At the ωB97X-D3(BJ) level, the gas-phase insertion IrF6 + SiCl2 → Ir(SiCl2F)F5 (remark: a species has a lower, rearranged form) shows a q(Ir) (Hirshfeld, product) of 0.66 e and a q(Si) (Hirshfeld, product) of 0.39 e.

According to ωB97X-D3(BJ), the gas-phase oxidative addition Ir(EtCp) + H2O → IrH(EtCp)(OH) has a q(Ir) (Hirshfeld, product) of 0.15 e.

According to ωB97X-D3(BJ), Ir(acac)(CO)2 + H2 → IrH2(acac)(CO)2 (oxidative addition, gas phase) (acac: acetylacetonate) has a q(Ir) (Hirshfeld, product) of 0.15 e.

At the ωB97X-D3(BJ) level, the gas-phase oxidative addition Ir(C2H4)Cp + SiH2Cl2 → Ir(SiH2Cl)(C2H4)CpCl shows a q(Ir) (Hirshfeld, product) of 0.17 e.

According to ωB97X-D3(BJ), the oxidative addition Ir(CH2CHCH2)(CO)3(g) + HCl(g) → IrH(CH2CHCH2)Cl(CO)3(g) (remark: the path may end in a higher isomer of the product) has a q(Ir) (Hirshfeld, product) of 0.12 e.

At the ωB97X-D3(BJ) level, the oxidative addition Ir(CH2CHCH2)(CO)2(g) + NH3(g) → IrH(CH2CHCH2)(NH2)(CO)2(g) (remark: a species has a lower, rearranged form) shows a q(Ir) (Hirshfeld, product) of 0.17 e.

According to ωB97X-D3(BJ), the oxidative addition Ir(CH2CHCH2)(CO)3(g) + Si2H6(g) → Ir(CH2CHCH2)(SiH3)2(CO)3(g) has a q(Ir) (Hirshfeld, product) of 0.02 e.

According to ωB97X-D3(BJ), the oxidative addition IrCl(CO)3(g) + Si2H6(g) → Ir(SiH3)2Cl(CO)3(g) has a q(Ir) (Hirshfeld, product) of 0.02 e.

At the ωB97X-D3(BJ) level, the oxidative-addition channel of the gas-phase Ir(acac)(CO)2 + HCl reaction leading to IrH(acac)Cl(CO)2 (acac: acetylacetonate) shows a q(Ir) (Hirshfeld, product) of 0.24 e.

According to ωB97X-D3(BJ), the gas-phase oxidative addition Ir(MeCp) + SiH2Cl2 → IrH(SiHCl2)(MeCp) has a q(Ir) (Hirshfeld, product) of -0.01 e.

According to ωB97X-D3(BJ), the oxidative-addition channel of the gas-phase Ir(acac)(CO) + HCl reaction leading to IrH(acac)Cl(CO) (acac: acetylacetonate) has a q(Ir) (Hirshfeld, product) of 0.27 e.

According to ωB97X-D3(BJ), the oxidative addition IrCl3(g) + NH3(g) → IrH(NH2)Cl3(g) (remark: a ground state's spin is unsure) has a q(Ir) (Hirshfeld, product) of 0.38 e.